Calculated properties

compound & functional & remark & result \\
\hline
F-43m GaP(110) on I-42d AgGaS2(110) & r²SCAN+rVV10 & this method missed its lab check & band offset VBM(GaP) − VBM(AgGaS2) 0.39 eV; band offset CBM(GaP) − CBM(AgGaS2) 0.59 eV \\
LaCuO3 (10-14) on Co2MnAl (110) & r²SCAN+rVV10 & - & work of interfacial separation 3.97 J/m2; shortest interatomic distance across the interface 1.85 angstrom; contact potential difference Φ(LaCuO3) − Φ(Co2MnAl) 0.84 eV \\